DFT results

With harmonic transition-state theory on r²SCAN+rVV10//rev-vdW-DF2, we obtain for the reaction SiI3OH* → SiI3* + OH* on Si-terminated hexagonal MoSi2(10-11) (remark: the same calculation in rev-vdW-DF2 missed its lab check on barriers; the surface itself rearranges) a log10 of the forward rate coefficient in s⁻¹ at 200 °C of 3.8, a log10 of the forward rate coefficient in s⁻¹ at 300 °C of 5.3, a log10 of the forward rate coefficient in s⁻¹ at 400 °C of 6.3 and a log10 of the probability of reaction per surface impingement from the gas at 300 °C of -6.0. With DFT-r2SCAN, we obtain for a defect pair of P replacing Si and a Si vacancy in 4H-silicon carbide (space group #186) (4H polytype, charge -2, C1 but nearly Cs symmetry, local vibrational mode: the highest of 3 found about its light atoms, mainly a stretch of C-P) a ¹²C→¹³C isotope shift of the harmonic frequency for one C atom 1.69 Å from the defect's P of -26.9 cm⁻¹. With DFT-r2SCAN, we obtain for a Ga atom (bonded to 4 O; to 5 O without the defect; 2.11 Å from the defect) at an O vacancy holding two H (charge +2; as one H on metal and a hydroxyl; the missing O was bonded to 1 In and 2 Ga; nearest metals Ga at 2.0 Å, Ga at 2.1 Å, In at 2.4 Å, In at 3.0 Å and Ga at 3.7 Å) in a-In-Ga-O (cation ratio In:Ga = 2:1) (remark: such values missed their lab check; a learned potential made the glass) a ⁷¹Ga NMR quadrupolar coupling parameter C_Q of 19.2 MHz and a quadrupolar asymmetry parameter ηQ of 0.35. With LAK on r²SCAN geometries, we obtain for an O atom (bonded to 2 In and 1 Ga; 3.58 Å from the defect) at an O vacancy with one H 3.6 Å away (charge -1; as H on metal; the missing O was bonded to 3 In; the metals nearest to the vacant site are Ga at 1.7 Å, In at 1.7 Å, In at 2.3 Å, In at 3.1 Å and In at 3.1 Å) in amorphous In-Ga-Zn oxide (In:Ga:Zn = 3:1:1) (remark: such values missed their lab check; a learned potential made the glass; it may ionize in a larger cell; metals trap two of the electrons, and in HSE06 such forms are almost never as stable as charge +1) a C_Q(¹⁷O) of 5.30 MHz. With RPBE on r²SCAN+rVV10 geometries, we obtain for Ag single atom on pristine InSe monolayer, free-standing (remark: not checked against measurements) an activation energy for penetration of the sheet from its lowest-energy site of 0.82 eV. Calculations on N on O's site next to S on O's site in monoclinic HfO2 (space group P21/c) (in its lowest form at each charge) with DD-r²SCAN (remark: not checked against measurements) yield a relaxation volume ΔV_rel of the +1 charge state, Fermi energy at the valence band edge of 6.3 Å³, a trace of the relaxation volume tensor for q = +1, EF at the CBM of 7.6 Å³, a biaxial strain coefficient of the formation energy ((001) plane, tensile strain positive) in charge state +1, Fermi energy at the valence-band maximum of -254 meV/% and a slope of defect formation energy vs. tensile strain, uniaxial stress along [100], charge +1, Fermi level at the valence band edge of -32 meV/%. Calculations on an N dangling bond bonded to three Ga in the Si3N4/GaN(1-100) interfacial region (0.8 Å into the GaN from interface 1, Fermi level at the VBM of GaN, against H2 molecules) with HISS (remark: one site in one model; the carrier is trapped on other atoms nearby; not checked against measurements) yield a defect formation energy from the H-passivated site, charge state 0 of 2.73 eV. With LAK on r²SCAN geometries, we obtain for an O atom (bonded to 3 In; 2.33 Å from the defect) at an O vacancy with one H 2.8 Å away (charge -1; as H on metal; the missing O was bonded to 3 In; the metals nearest to the vacant site are In at 1.5 Å, In at 1.9 Å, In at 2.3 Å, In at 2.8 Å and In at 3.4 Å) in a-In-Zn-O (cation ratio In:Zn = 5:1) (remark: such values missed their lab check; a learned potential made the glass; metals trap two of the electrons, and in HSE06 such forms are almost never as stable as charge +1) a C_Q(¹⁷O) of 4.97 MHz. Calculations on diffusion of interstitial N in titanium disilicide (space group #63) (in the fastest direction, along [001], under 1 bar each of NH3 and H2, as if the solution stayed dilute and no compound formed) with PBEsol + harmonic transition-state theory on rescaled r²SCAN geometries and vibrations (remark: not checked against measurements; an unconverged hop may be higher) yield a log10 P (permeability in atoms/m/s, T = 100 °C) of -16.3, a log10 P (permeability in atoms/m/s, T = 400 °C) of 1.5 and a log10 P (permeability in atoms/m/s, T = 800 °C) of 9.9. Calculations on hydrolysis of Si(CH2Cl)(CH3)2-OSiH3 at the Si-O bond by H2O in water (cluster model of a silylated oxide or low-k film) (3 further explicit waters, in pure water, associative path) with ωB97M-V/SMD//B3LYP-D4 (remark: this method missed its lab check) yield an electronic energy ΔE of the product complex referenced to the free reactants of -13.2 kJ mol⁻¹. With DFT-r2SCAN, we obtain for As-substituted ZnO (P63mc, Zn-site dopant fraction 2.78%, dopant concentration 1.2×10²¹ cm⁻³) (periodic array of neutral dopants, at the undoped r2SCAN lattice, site symmetry m, no spin-orbit coupling) (remark: not checked against measurements; another form is close in energy, and other methods may prefer it; one dopant per cell can't show mixed charge states) a number of conduction electrons per impurity atom of 1. With PBEsol on HSE06 geometries, we obtain for a defect pair of Sc replacing Al and Zr replacing Al in 2H-aluminum nitride (charge 0, spin 1/2, about C1 symmetry, nucleus: N with 3 Al at 1.86 to 1.89 Å and 1 Zr at 2.12 Å, 2.12 Å from the atom with the most spin) a ¹⁴N isotropic hyperfine coupling constant of 10.2 MHz, an axial part b of the ¹⁴N hyperfine interaction (A∥ = a_iso + 2b) of 1.71 MHz, an e²Qq/h (¹⁴N) of -0.85 MHz and a Voronoi spin population of the atom of 0.038 electrons.